{"formula": "Ru(PhEt)(chd) adsorbed on Ru(10-15)", "case": "PhEt: ethylbenzene, chd: 1,3-cyclohexadiene", "xc": "rev-vdW-DF2", "remark": "this method missed its lab check on binding energies; a bond is so stretched that an adsorbate may be little more than its pieces; some starts fell apart, so it may be short-lived", "harmonic free energy of adsorption at 10 Pa (200 °C) [eV]": -4.16, "harmonic free energy of adsorption at 10 Pa (300 °C) [eV]": -3.85, "harmonic free energy of adsorption at 10 Pa (400 °C) [eV]": -3.55}
{"formula": "wurtzite ZnO", "case": "Cr diffusing interstitially, path: the lowest for long-range travel within one plane, charge +3", "xc": "r2SCAN", "remark": "the supercell may bias an open shell's anisotropy; not checked against measurements", "migration barrier at a hydrostatic volume change of -1.5% [eV]": 1.450, "migration barrier at a hydrostatic volume change of +1.5% [eV]": 1.256, "migration barrier at -2% biaxial strain in the (001) plane [eV]": 1.373, "migration barrier at +2% biaxial strain in the (001) plane [eV]": 1.315, "migration barrier at -1% strain under uniaxial stress along [100] in the most favourable orientation [eV]": 1.329, "migration barrier at +1% strain under uniaxial stress along [100] in the most favourable orientation [eV]": 1.311}
{"formula": "Cr single atom on a free-standing 1H-TaS2 monolayer with a single O-for-S substitution in the top S layer", "case": "transition-state structure for through-plane migration across the sheet", "xc": "rev-vdW-DF2", "height above the sheet's mid-plane [Å]": -0.75, "Bader charge of Cr [e]": 0.92, "Hirshfeld moment of Cr [μB]": 1.39, "net spin moment [μB]": 1.4, "shortest Cr-O distance [Å]": 2.01, "shortest Cr-S distance [Å]": 2.18}
{"formula": "AlCl3 on am-InGaZnO4 with a surface OH concentration of 6.9×10¹⁴ cm⁻²", "case": "not dissociated, surface concentration 0.86E14 cm-2", "xc": "ωB97M-V//r2SCAN+rVV10", "remark": "not checked against measurements; one small patch, and a learned potential made the glass; counts from the monomer, though the vapour can be largely dimers; the surface is metastable, as it has a lower form; a bond of the surface opens", "adsorption energy (negative if bound) [eV]": -2.97}
{"formula": "hydroxylated α-Al2O3(0001) with 15.3 bridging OH/nm², after substitution of 0.7 OH/nm² by Br", "case": "reaction OH(surface) + 1/2 Br2(g) → Br(surface) + 1/2 O2(g) + 1/2 H2(g), in-plane supercell area: 1.37 nm2", "xc": "HSE06//r2SCAN+rVV10", "remark": "not checked against measurements", "mean reaction energy (from zero up to this coverage) [eV]": 2.36}
{"formula": "the gas-phase reaction GeH3(OiPr) → GeH3 + OiPr", "xc": "ωB97M(2)//PBE0-D3(BJ)", "remark": "not checked against measurements", "bond dissociation enthalpy at 298 K [kJ/mol]": 373.7}
{"formula": "gaseous WBr2⁺", "case": "quartet, cation of: tungsten dibromide", "xc": "ωB97X-D3(BJ)", "W-Br distance (center to ligand) [Å]": 2.309, "Br-W-Br angle [degrees]": 145}
{"formula": "reaction H2O* + I* → HI* + OH* on Ni-terminated δ-Ni2Si(100) (axes b < a < c)", "xc": "harmonic transition-state theory on RPBE//rev-vdW-DF2", "log10 of the forward rate constant in s⁻¹ (200 °C, per site at unit coverages)": -1.5, "log10 of the forward rate constant in s⁻¹ (300 °C, per site at unit coverages)": 0.7, "log10 of the forward rate constant in s⁻¹ (400 °C, per site at unit coverages)": 2.3, "log10 of the backward rate constant in s⁻¹ (300 °C, per site at unit coverages)": 11.2}
{"formula": "a-InGaZnO (In:Ga:Zn = 2:1:2)", "case": "O atom (bonded to 1 In and 3 Zn; 1.97 Å from the defect) at interstitial H (charge -1; as a hydroxyl; nearest metals Ga at 2.3 Å, In at 2.4 Å, Zn at 2.7 Å, In at 2.7 Å and Zn at 2.8 Å)", "xc": "HSE06 on r2SCAN geometries", "remark": "such values missed their lab check; a learned potential made the glass; it may ionize in a larger cell; metals trap two of the electrons, and in HSE06 such forms are almost never as stable as charge +1", "quadrupole coupling C_Q of ¹⁷O [MHz]": 2.89}
{"formula": "Pd5ZnP", "sg": "P4/mmm", "case": "r2SCAN structure", "xc": "HSE06", "ballistic conductance per area (across the (001) plane) [×10¹⁵ S/m²]": 0.512, "ballistic conductance per area (across the (100) plane) [×10¹⁵ S/m²]": 0.401, "ballistic conductance per area (across the (110) plane) [×10¹⁵ S/m²]": 0.442, "ballistic conductance per area (across the (101) plane) [×10¹⁵ S/m²]": 0.464, "ballistic conductance per area (across the (111) plane) [×10¹⁵ S/m²]": 0.470}
{"formula": "monoclinic HfO2", "sg": "No. 14", "case": "Ru interstitial defect, charge +2, spin 1, about Ci symmetry, nucleus: O with 1 Ru at 2.00 Å and 3 Hf at 2.18 to 2.21 Å, 2.0 Å from the atom with the most spin, mean of 2 alike", "xc": "HSE06", "remark": "the ground state is unsure", "isotropic ¹⁷O hyperfine coupling a [MHz]": -3.15, "axial ¹⁷O hyperfine coupling b (A∥ = a + 2b) [MHz]": -4.71, "quadrupole coupling eQVzz/h of ¹⁷O [MHz]": -3.28, "field-gradient asymmetry η": 0.68, "net spin on the atom (in its Voronoi cell) [electrons]": 0.059, "net s spin on the atom (in its PAW sphere) [electrons]": 0.001}
{"formula": "ferroelectric Pca2_1 Hf0.5Zr0.5O2(001) film sandwiched between W(110) electrodes under short-circuit conditions", "case": "8 cation planes thick, ordered alloy, bcc W strained to fit the film, abrupt single-domain model, polarization counted from cubic fluorite, with 1/2 O removed for each outermost cation at its top interface, polarized toward the top interface", "xc": "RPBE on r2SCAN+rVV10 geometries", "remark": "not checked against measurements; includes any change in the interface's reconstruction", "energy change from the stoichiometric interface (relative to O2 at 0 K, uncorrected) [eV per O removed]": 4.02}
{"formula": "a-InGaZnO (In:Ga:Zn = 2:1:1)", "case": "In atom (bonded to 5 O at 2.05 to 2.40 Å), quenched, defect-free, sample ID 7", "xc": "HSE06 on r2SCAN geometries", "remark": "such values missed their lab check, which had only other elements; a learned potential made the glass", "quadrupole coupling C_Q of ¹¹⁵In [MHz]": -255}
{"formula": "wurtzite GaN", "sg": "No. 186", "case": "Na at the Ga position, charge 0, spin 1, about Cs symmetry, nucleus: N with 3 Ga at 1.87 to 1.88 Å and 1 Na at 2.18 Å, 3.64 Å from the atom with the most spin", "xc": "HSE06", "principal ¹⁴N hyperfine value (smallest in size) [MHz]": 0.25, "principal ¹⁴N hyperfine value (middle in size) [MHz]": 0.51, "principal ¹⁴N hyperfine value (largest in size) [MHz]": 4.72, "core-polarization part of the isotropic ¹⁴N hyperfine coupling [MHz]": -1.53}
{"formula": "a-InGaZnO (In:Ga:Zn = 4:2:3)", "case": "O atom (bonded to 2 In and 1 Ga; 2.80 Å from the defect) at an O vacancy holding one H (charge +1; as H on metal; the missing O was bonded to 1 In, 1 Ga and 1 Zn; nearest metals Ga at 1.8 Å, In at 2.1 Å, Zn at 2.4 Å, In at 3.2 Å and Zn at 3.3 Å)", "xc": "r2SCAN", "remark": "such values missed their lab check; a learned potential made the glass", "quadrupole coupling C_Q of ¹⁷O [MHz]": 4.61, "field-gradient asymmetry η": 0.36}
{"formula": "gaseous SiH2(OMe2)", "case": "name: (dimethyl ether)dihydridosilicon", "xc": "ωB97M-V//ωB97X-D3(BJ)", "Si 3p share of the extra electron's orbital in the fragmented anion [%]": 99, "root-mean-square radius of the extra electron's orbital in the fragmented anion [Å]": 2.0}
{"formula": "splitting of surface-bound SiH2Br into surface-bound SiHBr and one hydrogen adatom on the silicon/titanium-terminated (131) face of C54 TiSi2 (a-axis shortest, c-axis longest)", "xc": "harmonic transition-state theory on rev-vdW-DF2", "remark": "this method missed its lab check on barriers; the barrier may be too low, as DFT didn't follow the whole path", "log10 of the forward rate constant in s⁻¹ (200 °C)": 9.1, "log10 of the forward rate constant in s⁻¹ (300 °C)": 9.8, "log10 of the forward rate constant in s⁻¹ (400 °C)": 10.3, "log10 of the backward rate constant in s⁻¹ (300 °C, per site at unit coverages)": 7.8}
{"formula": "the gas-phase reaction Sn(OiPr)4 + H2S → Sn(OiPr)3(SH) + iPrOH", "xc": "r2SCAN-D4//PBE0-D3(BJ)", "remark": "not checked against measurements; the barrier from the reactants' complex may be much higher", "activation enthalpy at 298 K (one step, from separated reactants) [kJ/mol]": -12.5}
{"formula": "CH3N(CH)CHCHNCH3 adsorbed on Co/Si-terminated CoSi(100)", "xc": "r2SCAN+rVV10//rev-vdW-DF2", "remark": "the same calculation in rev-vdW-DF2 missed its lab check; the slab's lower magnetic state isn't used", "formation energy (against CH4(g), NH3(g) and H2(g)) [eV]": 5.47}
{"formula": "HfWSi", "sg": "No. 62", "case": "r²SCAN geometry, b < a < c setting", "xc": "r2SCAN with spin–orbit coupling", "product ρλ of resistivity and mean free path (constant mean free path, along a) [×10⁻¹⁶ Ω m²]": 21.6, "product ρλ of resistivity and mean free path (constant mean free path, along b) [×10⁻¹⁶ Ω m²]": 33.6, "product ρλ of resistivity and mean free path (constant mean free path, along c) [×10⁻¹⁶ Ω m²]": 26.0, "product ρλ of resistivity and mean free path (constant mean free path, from the conductivity's mean over directions) [×10⁻¹⁶ Ω m²]": 26.2}
{"formula": "Mo(110)-(2×1) with 0.5 ML of O in threefold hollow sites", "case": "surface Mo atom (bonded to 2 O and 10 Mo, and to F of the adsorbate; 1.1 Å below the adsorbate-free surface's top heavy atom; one of 3 alike) beside reacted SF6 (split into F3S (on O) and 3 × F (on Mo)), coverage 0.89 × 10¹⁴ cm⁻²", "xc": "PBEsol ΔSCF on r2SCAN+rVV10 geometries", "remark": "its lab check passed, but had no case like this; other products may be lower", "core-level Mo 3d5/2 binding energy (from the Fermi level, calibrated to one measured line) [eV]": 228.42, "core-level Mo 3d5/2 binding-energy shift (relative to the substrate's own line) [eV]": 0.52}
{"formula": "C", "sg": "No. 227", "case": "decohesion between adjacent (111) planes, reconstructed surfaces, 2.52 Å × 4.36 Å periodic cell, split where the atomic layer spacing is 1.54 Å", "xc": "r2SCAN", "remark": "not checked against measurements", "relaxed work of separation (both faces together, for the lowest structure found in r2SCAN) [J/m²]": 7.59}
{"formula": "gaseous BHMe", "case": "name: hydrido(methyl)boron", "xc": "B2GP-PLYP-D3(BJ)//ωB97X-D3(BJ)", "remark": "not checked against measurements", "vertical ionization energy [eV]": 7.99, "adiabatic electron affinity [eV]": -0.12, "anion vertical detachment energy [eV]": 0.15}
{"formula": "a-InGaZnO (In:Ga:Zn = 3:2:1)", "case": "O atom (bonded to 1 In, 2 Ga and 1 Zn; 3.17 Å from the defect) at an O vacancy holding one H (charge +1; as H on metal; the missing O was bonded to 2 In and 2 Ga; nearest metals In at 2.0 Å, Ga at 2.3 Å, In at 2.3 Å, Ga at 2.4 Å and In at 2.9 Å)", "xc": "r2SCAN", "remark": "not checked against measurements; a learned potential made the glass; without the cell's charged background, about 0.2 eV higher per unit of positive charge; with the core hole its sign may differ", "initial-state O 1s binding-energy shift (relative to its element's mean in the defect-free film) [eV]": -0.46, "initial-state O 1s binding-energy shift (relative to the same atom without the defect) [eV]": 0.13}